We ran an independent-particle absorption spectrum (r2SCAN, shifted to HSE06's gap) on GaBr2O4(ClO2) (P1) (gap: HSE06, wavelength: 589, thickness: 500) and found that its computed height of the onset of absorption above the band gap is 0.48 eV, its spread of the onset of absorption between polarisations is 0.11 eV, its absorption coefficient at 589 nm is 0.00 per μm, its limiting solar efficiency of a film 500 nm thick is 0.1 %, its refractive index at 589 nm is 1.79 and its birefringence at 589 nm is 0.433.

When Tl2TeS2 (Imm2) is calculated with hybrid DFT (HSE06), the computed band gap is 0.1 eV.

We ran r2SCAN, of the electrons alone on mercuric thiocyanate (Hg(SCN)2) (C2/m) and found that its birefringence is 0.636 and its refractive index is 1.944.

We ran DFT (r2SCAN) on K2IrH6 (Fm-3m) and found that its density is 3.36 g/cm³ and its cohesive energy is 2.76 eV/atom.

We ran a thermal average over PBEsol's bands (fitted to HSE06's) on cubic cadmium peroxide (Pa-3) (carriers: electrons) and found that its electrons' conductivity mass on HSE06's bands is 2.651 mₑ.

We ran r2SCAN+rVV10 on RbKI2O4F4 (P21) and found that its hydrostatic piezoelectric coefficient is 6.4 pC/N, its least principal strain coefficient in a field along the polar axis is -8.1 pC/N, its largest piezoelectric shear coefficient is 21.1 pC/N and its largest coupling of a shear thickness vibration is 8.2 %.

We ran r2SCAN+rVV10 on SrHg2O2 (C2/m) and found that its volume is 20 Å³ per atom.

We ran r2SCAN, for the best-conducting or the mean polarisation on ScRe2 (P63/mmc) and found that its energy of the lowest plasmon for the best-conducting or the mean polarisation is 21.25 eV.

We ran hybrid DFT (HSE06) on RbKZnPb (P21/m) and found that its computed least direct gap is 0.81 eV.

When CaHg2B6O12 (P-1) is calculated with HSE06, of the electrons alone, at long wavelengths, the refractive index is 1.662 and the birefringence is 0.240.

We ran DFT (r2SCAN) on Sr3NiC6 (P63/m) and found that its volume is 20 Å³ per atom.

When Y5Ir2Bi (I4/mcm) is calculated with DFT (r2SCAN), the Fermi velocity is 2.36 10⁵ m/s.